{"formula": "aminated monoclinic HfO2(001) with 3.8 × 10¹⁴ cm⁻² bridging NH2 and 3.8 × 10¹⁴ cm⁻² bridging OH", "case": "reaction [C6H5N]H* + HfCl4 → [C6H5N]HfCl3* + HCl at a full inhibitor layer of aniline (bound by aniline + NH2* → C6H6N* + NH3; 3.8 per nm²), less one molecule per cell,, 1.06 nm² supercell", "xc": "r2SCAN+rVV10", "remark": "not checked against measurements; from a constrained structure, not a true saddle; the slab has a lower form; the true top may be higher", "transition-state energy (relative to the separated reactants) [eV]": -0.58, "activation barrier (from the adsorbed state) [eV]": 1.39}
{"formula": "bare Cu(111) slab", "case": "reaction Ru(tmm)(CO)3 → Ru(tmm)(CO)2* + CO* (Ru(tmm)(CO)3 = tricarbonyl(trimethylenemethane)ruthenium), 0.88 nm² supercell", "xc": "optB88-vdW//r2SCAN+rVV10", "remark": "r2SCAN+rVV10 missed its lab check on barriers; an approximate top, which may be no true saddle", "transition-state energy (relative to the separated reactants) [eV]": -0.04}
{"formula": "clean TiN (100) facet", "case": "reaction C5H7N2* + H2 → IMe + H* at a full inhibitor layer of 1,3-dimethylimidazol-2-ylidene (bound by IMe → C5H7N2* + ½ H2; 3.4 per nm²), at a gas pressure of 10 Pa, in a 1.78 nm² simulation cell", "xc": "transition-state theory on optB88-vdW//r2SCAN+rVV10", "remark": "r2SCAN+rVV10 missed its lab check on layers' densities and losses; a higher saddle may lie on the way", "Arrhenius activation energy of the reaction from the adsorbed state (250 °C) [eV]": 0.98, "log10 of the rate constant of the reaction from the adsorbed state in s⁻¹ (250 °C)": 0.9, "log10 of the reverse rate constant in s⁻¹ (250 °C)": 6.8, "log10 of the reaction probability per collision (250 °C)": -15.6}
{"formula": "bare W(110)", "case": "reaction HfCp(OMe)3 → C8H13HfO3* + H* (by C-H scission; HfCp(OMe)3 = (cyclopentadienyl)trimethoxohafnium) at a full inhibitor layer of butanethiol (bound by BuSH → C4H9S* + ½ H2; 6.1 per nm²), less one molecule per cell,, 1.48 nm² cell", "xc": "rev-vdW-DF2//r2SCAN+rVV10", "remark": "not checked against measurements; an unconfirmed saddle; the inhibitors move aside, over an unknown barrier; the reference layer relaxed to a lower form", "transition-state energy (relative to the separated reactants) [eV]": 1.66, "activation barrier (from the adsorbed state) [eV]": 2.30, "shift of the transition-state energy by the inhibitor (inhibited less uninhibited surface, each at its best site) [eV]": 4.33}
{"formula": "amorphous SiO2 with 4.1 OH per 100 Å² of surface", "case": "reaction O-H* + Ru(EtCp)2 → O-Ru(EtCp)* + EtCpH (Ru(EtCp)2 = bis(ethylcyclopentadienyl)ruthenium) at a full inhibitor layer of phenol (bound by phenol + OH* → C6H5O* + H2O; 4.1 per nm²), less one molecule per cell,, at a gas pressure of 10 Pa, in a 1.45 nm² simulation cell", "xc": "transition-state theory on optB88-vdW//r2SCAN+rVV10", "remark": "not checked against measurements; from a constrained structure, not a true saddle; one patch of a glass that a learned potential made; the final products' energy is unknown; the slab has a lower form; with estimated vibrations", "log10 of the net rate per site in s⁻¹, ignoring competing reactions (150 °C)": -62.1, "log10 of the net rate per site in s⁻¹, ignoring competing reactions (250 °C)": -50.9, "log10 of the net rate per site in s⁻¹, ignoring competing reactions (350 °C)": -43.2}
{"formula": "bare Ru(0001) slab", "case": "dicobalt hexacarbonyl tert-butylacetylene adsorbed on a full inhibitor layer of (dimethylamino)trimethylsilane (bound by SiMe3(NMe2) → SiC5H14N* + ½ H2; 1.9 per nm²), 1.57 nm² supercell", "xc": "transition-state theory on optB88-vdW//r2SCAN+rVV10", "remark": "not checked against measurements; it binds more strongly between the inhibitors; with estimated vibrations", "log10 of the rate constant of molecular desorption in s⁻¹ (150 °C)": 10.5, "log10 of the rate constant of molecular desorption in s⁻¹ (250 °C)": 12.1}